According to MACE-MPA-0 (machine-learned potential), LiFeSn2O6 (space group R3) (remark: not the ground state) has a Hill shear modulus of 63.94 GPa, an isotropic Young's modulus in the Voigt–Reuss–Hill (VRH) scheme of 164.8 GPa, a c11 of 234.8 GPa, a c12 of 100.5 GPa, a c13 of 73.94 GPa and a c33 of 211.1 GPa. At the PET-OMAD-S (machine-learned potential) level, Ca2SnPtO6 (space group C2/m) shows a Hill shear modulus of 70.12 GPa, an isotropic Young's modulus in the Voigt–Reuss–Hill (VRH) scheme of 181.0 GPa, a maximum zone-centre vibrational frequency of the computational cell of 667.8 cm⁻¹, a mixing energy relative to CaPtO3 and CaSnO3 in the Cmcm structure of 15.32 meV/atom, a Voigt-Reuss-Hill Poisson ratio ν_VRH of 0.291 and an aggregate compressional wave velocity VP of 5.855 km/s. According to PET-OMat-S (machine-learned potential), AgGaGeSe4 (space group I-4) has a Hill shear modulus of 17.10 GPa, an isotropic Young's modulus in the Voigt–Reuss–Hill (VRH) scheme of 43.04 GPa, a c11 of 43.44 GPa, a c12 of 19.06 GPa, a c13 of 24.40 GPa and a c33 of 45.75 GPa. According to PET-OMAD-S (machine-learned potential), Hf4GeC2P (space group P-6m2) has a Hill shear modulus of 103.1 GPa, an isotropic Young's modulus in the Voigt–Reuss–Hill (VRH) scheme of 255.5 GPa, a c11 of 270.7 GPa, a c12 of 95.12 GPa, a c13 of 112.2 GPa and a c33 of 291.8 GPa. At the SevenNet-0 (machine-learned potential) level, CrRh4 (space group I4/m) shows a Hill shear modulus of 37.87 GPa, an isotropic Young's modulus in the Voigt–Reuss–Hill (VRH) scheme of 107.7 GPa, a c11 of 267.1 GPa, a c12 of 202.1 GPa, a c13 of 220.4 GPa and a c33 of 236.9 GPa. According to rVV10, SrPbCd2O2S2 (space group P3m1) has a Hill shear modulus of 22.38 GPa, an isotropic Young's modulus in the Voigt–Reuss–Hill (VRH) scheme of 59.94 GPa, a c11 of 95.85 GPa, a c12 of 49.01 GPa and a c13 of 46.11 GPa. At the SevenNet-0 (machine-learned potential) level, Hf4AgCu (space group P4/mmm) shows a Hill shear modulus of 25.43 GPa, an isotropic Young's modulus in the Voigt–Reuss–Hill (VRH) scheme of 71.30 GPa, a c11 of 153.1 GPa, a c12 of 98.05 GPa, a c13 of 110.5 GPa and a c33 of 148.1 GPa. At the GGA-PBEsol level, InB3AsBi3 (space group Amm2) shows a Hill shear modulus of 35.89 GPa, an isotropic Young's modulus in the Voigt–Reuss–Hill (VRH) scheme of 91.46 GPa, a Voigt-Reuss-Hill Poisson ratio ν_VRH of 0.274, an aggregate compressional wave velocity VP of 3.830 km/s, a S-wave velocity of the polycrystalline material of 2.136 km/s and a ΘD (elastic) of 251.2 K. At the PET-OMat-S (machine-learned potential) level, InGa6As5Sb2 (space group Imm2) shows a Hill shear modulus of 30.85 GPa, an isotropic Young's modulus in the Voigt–Reuss–Hill (VRH) scheme of 77.32 GPa, a Voigt-Reuss-Hill Poisson ratio ν_VRH of 0.253, an empirical-model Hv of 4.659 GPa, an aggregate compressional wave velocity VP of 4.242 km/s and a S-wave velocity of the polycrystalline material of 2.439 km/s. According to GGA-PBEsol, aluminum oxide (space group R-3) has a Hill shear modulus of 132.0 GPa, an isotropic Young's modulus in the Voigt–Reuss–Hill (VRH) scheme of 324.2 GPa, a c11 of 461.6 GPa, a c12 of 128.0 GPa and a c13 of 75.68 GPa. Experimentally, Al2O3 (R-3c) has a shear modulus of 160 GPa (typical, >99% Al2O3 sintered ceramic). Experimentally, Al2O3 (phase not stated) has a Young's modulus of 379 GPa. At the PET-OMAD-S (machine-learned potential) level, Pb2SbBr (space group R-3m) shows a Hill shear modulus of 15.92 GPa, an isotropic Young's modulus in the Voigt–Reuss–Hill (VRH) scheme of 42.30 GPa, a c11 of 66.79 GPa, a c12 of 27.98 GPa, a c13 of 33.88 GPa and a c33 of 47.93 GPa. At the PET-OMat-S (machine-learned potential) level, Ga2Al2NSb3 (space group Cm) shows a Hill shear modulus of 25.08 GPa, an isotropic Young's modulus in the Voigt–Reuss–Hill (VRH) scheme of 65.68 GPa, a Voigt-Reuss-Hill Poisson ratio ν_VRH of 0.309, an aggregate compressional wave velocity VP of 4.286 km/s, a S-wave velocity of the polycrystalline material of 2.252 km/s and a ΘD (elastic) of 259.8 K. According to SevenNet-l3i5 (machine-learned potential), lutetium pyrogermanate (space group C2/m) has a Hill shear modulus of 51.96 GPa, an isotropic Young's modulus in the Voigt–Reuss–Hill (VRH) scheme of 138.0 GPa, a Voigt-Reuss-Hill Poisson ratio ν_VRH of 0.328, an aggregate compressional wave velocity VP of 5.520 km/s, a S-wave velocity of the polycrystalline material of 2.795 km/s and a ΘD (elastic) of 389.1 K. At the r²SCAN level, ordered Ge0.125Si0.875 (space group Cmm2) shows a Hill shear modulus of 50.75 GPa, an isotropic Young's modulus in the Voigt–Reuss–Hill (VRH) scheme of 127.3 GPa, a Voigt-Reuss-Hill Poisson ratio ν_VRH of 0.254, an empirical-model Hv of 7.663 GPa and an aggregate compressional wave velocity VP of 7.704 km/s. According to GGA-PBEsol, NaAgMgSiTe4 (space group I-4) has a Hill shear modulus of 7.46 GPa, an isotropic Young's modulus in the Voigt–Reuss–Hill (VRH) scheme of 20.75 GPa, a c11 of 49.50 GPa, a c12 of 31.35 GPa and a c13 of 29.25 GPa. At the GGA-PBEsol level, MgHg2Zn5Se8 (space group P3m1) shows a Hill shear modulus of 21.38 GPa, an isotropic Young's modulus in the Voigt–Reuss–Hill (VRH) scheme of 57.07 GPa, a c11 of 85.71 GPa, a c12 of 44.51 GPa and a c13 of 38.64 GPa.